Task: estimate the r2SCAN result for As2FrO8Ta in C2/m.
Answer: electric field gradient Vzz at Fr 9.75 ×10²¹ V/m², asymmetry parameter of the electric field gradient at Fr 0.77, electric field gradient Vzz at Ta 6.94 ×10²¹ V/m², asymmetry parameter of the electric field gradient at Ta 0.56, magnitude of e²qQ/h at the Ta site 532 MHz and highest-frequency Ta NQR line 110 MHz

Task: estimate the r2SCAN shifted to the HSE06 gap result for Na6AmO6 in R-3.
Answer: static refractive index n(0) 1.84, high-frequency relative permittivity 3.39, real refractive index (589 nm) 1.93, static electronic birefringence 0.045, birefringence value (Δn) at λ = 589 nm 0.080 and direct absorption edge (α = 1 μm⁻¹) 2.42 eV